Simulation summary

At the DFT-r2SCAN level, BiGaGe7O18 in P42nm shows a net moment of 0.00 μB per atom.

According to r2SCAN+rVV10, Al(100) grown on SrPd5(0001), coincidence cell 4 has a work of separation of 4.85 J/m², a shortest distance across of 2.45 Å and a contact potential of -0.828 eV.

At the DFT-r2SCAN level, W6RuC7 in P63/mmc shows an energy of formation of -0.06 eV per atom.

According to DFT-r2SCAN, orthorhombic CoNi in Pmma has a net moment of 1.31 μB per atom. In the lab, CoNi (Fm-3m) shows a saturation moment per atom of 1.2 μB (extrapolated to 0 K and infinite field, magnetic induction).

At the r2SCAN with HSE06 band edges level, a TiGe2 contact on AlP(001) (remark: this method failed a lab check: a barrier's change between two contacts on one III–V crystal; this method failed a lab check: a barrier's change between two nitrides or other such compounds on Si or Ge) shows an electron barrier of 0.441 eV and a hole barrier of 1.82 eV.

At the r2SCAN+rVV10 with HSE06 band edges level, a Co2MnSi(110)/Sr2Ta2O7(010) Schottky contact (remark: this method failed a lab check: a barrier's change between two metals on one substrate) shows an electron barrier of 0.348 eV and a hole barrier of 4.01 eV.

At the r2SCAN+rVV10 level, P-3m1 Ag2F(10-10) on I4/mmm Nd2O2Te(103) (remark: this method failed a lab check: work of separation) shows a work of separation of 1.45 J/m².

According to r2SCAN+rVV10, I41/a SrMoO4(001) on Pca21 Bi2MoO6(100) has a work of separation of 1.01 J/m², a shortest distance across of 2.34 Å and an interface dipole of -0.113 eV.

According to r2SCAN+rVV10, SrSnO3(010) grown on Ba3In2O6(001) has a work of separation of 3.02 J/m², a shortest distance across of 2.02 Å and an interface dipole of 1.25 eV.

At the r2SCAN+rVV10 with HSE06 band edges level, a CuS2(100)/CaTe(100) Schottky contact (remark: this method failed a lab check: a barrier's change between two metals on one substrate) shows an electron barrier of 2.04 eV and a hole barrier of -0.0199 eV.

At the a dielectric-dependent hybrid + spin-orbit coupling level, the YInO3/PbHfO3 heterojunction, coherently strained to (001)-oriented BaTiO3 shows a hole barrier from the first layer into the second of -0.503 eV, a calculated first layer's gap of 4.82 eV and a calculated second layer's gap of 3.05 eV.

At the DFT-r2SCAN level, hexagonal Hf2Si in P6222 shows a shear modulus of 106 GPa and a Young's modulus of 256 GPa.

At the r2SCAN+rVV10 with HSE06 band edges level, Fd-3m LaRu2(110) on P63mc AlN(11-20) (remark: this method failed a lab check: a barrier's change between two metals on one substrate) shows an electron barrier of 2.86 eV and a hole barrier of 2.78 eV.

At the r2SCAN+rVV10 with HSE06 band edges level, a ZnSe(111)A/hexagonal ZnS(0001)B junction, coincidence cell 2 shows a valence offset (film less substrate) of 0.796 eV and a conduction offset (film less substrate) of -0.304 eV.

At the r2SCAN+rVV10 with HSE06 band edges level, an Au(100)/CaHBr(001) Schottky contact (remark: this method failed a lab check: a barrier's change between two metals on one substrate) shows an electron barrier of 2.22 eV and a hole barrier of 2.93 eV.

At the r2SCAN with HSE06 band edges level, a VN contact on CdSe(000-1) (remark: this method failed a lab check: a barrier's change between two contacts on one III–V crystal; this method failed a lab check: a barrier's change between two nitrides or other such compounds on Si or Ge) shows an electron barrier of 0.290 eV and a hole barrier of 1.12 eV.

According to r2SCAN with HSE06 band edges, a GdSi2 contact on Si(100) (remark: 4f levels left out) has an electron barrier of 0.431 eV and a hole barrier of 0.688 eV. Measurements on GdSi2 on Si find a Schottky barrier for electrons of 0.37 eV (n-type Si, polycrystalline metal, I-V) and a Schottky barrier for holes of 0.67 eV (film, (100) face, p-type Si, single-crystal orthorhombic epitaxial silicide).

At the DFT-r2SCAN level, β-NaFeO2-type MgSiN2 shows a net moment of 0.00 μB per atom.

At the r2SCAN+rVV10 level, BaF2(110) grown on InP(110) shows a work of separation of 0.674 J/m², a shortest distance across of 2.23 Å and an interface dipole of -2.70 eV.

At the r2SCAN+rVV10 with HSE06 band edges level, a LiF(100)/KMgF3(100) junction shows a valence offset (film less substrate) of 0.0416 eV and a conduction offset (film less substrate) of 2.09 eV.

At the DFT-r2SCAN level, a Zr5Si3 contact on CdS(10-10) shows an interface energy of -0.396 J/m².

According to r2SCAN+rVV10 with HSE06 band edges, I4/m Ti5Se4(110) on Fm-3m NaCl(100) (remark: this method failed a lab check: a barrier's change between two metals on one substrate) has an electron barrier of 1.89 eV and a hole barrier of 4.80 eV.

According to DFT-HSE06, Be3ZnGe4As8 in P-4 has a calculated band gap of 1.33 eV.

At the r2SCAN+rVV10 level, Rh(001)/LiF(110) (rock salt structure) (remark: this method failed a lab check: a work of adhesion's change between two substrates) shows a work of separation of 0.720 J/m², a work of adhesion (at most twice the metal's surface energy) of 0.719 J/m² and a contact angle of 140 degrees.

According to r2SCAN+rVV10, F-43m AlP(110) on Ia-3 Ho2O3(110) has a work of separation of 2.12 J/m², a shortest distance across of 1.79 Å and an interface dipole of 3.21 eV.

At the r2SCAN+rVV10 level, Hf(0001) grown on TaAs2(20-1) shows a work of separation of 4.08 J/m², a shortest distance across of 2.59 Å and a contact potential of -0.539 eV.

At the r2SCAN+rVV10 level, Fd-3m Si(110) on Cc Cu2SnS3(010) shows a work of separation of 2.35 J/m², a shortest distance across of 2.23 Å and an interface dipole of -0.159 eV.

At the r2SCAN+rVV10 with HSE06 band edges level, Fm-3m Ag(100) on Fm-3m CaS(100) (remark: this method failed a lab check: a barrier's change between two metals on one substrate) shows an electron barrier of 1.11 eV and a hole barrier of 2.28 eV.

At the DFT-PBEsol level, TaVCr in Cmcm shows a net moment of 0.00 μB per atom.

At the r2SCAN+rVV10 with HSE06 band edges level, a Cu2O(110)/c-BN(110) junction shows a valence offset (film less substrate) of 1.77 eV and a conduction offset (film less substrate) of -2.07 eV.

According to r2SCAN+rVV10, BaF2(111) grown on PbTi3O7(001) has a work of separation of 0.945 J/m², a shortest distance across of 1.94 Å and an interface dipole of -0.750 eV.

According to r2SCAN+rVV10, rhombohedral WTe3O12 in R-3 has a bulk modulus of 127 GPa.